Calculated properties

- KCuCl<sub>3</sub> (Pnma, no. 62): r2SCAN+U largest atomic moment 0.52 μB, magnetisation 0.00 T, lead of parallel spins over the best other order -105 meV per magnetic atom
- V2MoS6 (P63/mmc): r2SCAN+rVV10 (remark: the magnetic order is undecided) largest atomic moment 0.91 μB, magnetisation 0.00 T, size of the spin polarisation at Fermi level 0.00 %, lead of parallel spins over the best other order 0.0 meV per magnetic atom
- MgZnNiPtS<sub>4</sub> (P4/nmm, no. 129): r2SCAN+rVV10 (remark: the magnetic order is undecided) largest atomic moment 0.70 μB, magnetisation 0.07 T, size of the spin polarisation at Fermi level 1 %, lead of parallel spins over the best other order 0.0 meV per magnetic atom
- PtAu<sub>2</sub>CrO<sub>6</sub> (P2/m, no. 10): r2SCAN+U largest atomic moment 2.13 μB, magnetisation 0.00 T, size of the spin polarisation at Fermi level 0.00 %, lead of parallel spins over the best other order -5 meV per magnetic atom